Compound  Case  Functional  Remark  Internuclear distance r(C–C), attacked atom to leaving atom [Å]  Distance of the molecule's bromine atom from the attacked carbon atom [Å]  Distance between the Br of the molecule and the transferred H [Å]  Leaving C–transferred H separation [Å]
amorphous hydrogenated carbon (a-C:H) containing 36 at.% hydrogen (C96H54 model)  reaction C-C + HBr → C-Br + H-C of one molecule with one C-C bond, at one 1.58 Å bond picked for a low transition state, with the attacked C bonded to 4 C, and the leaving C to 1 H and 2 C at angles of 110° and 125° to the bond, with the molecule beside it, before it reacts  r2SCAN+rVV10  the glass is a bond-switching model; the molecule is no longer intact at the start  1.59  4.63  2.45  1.10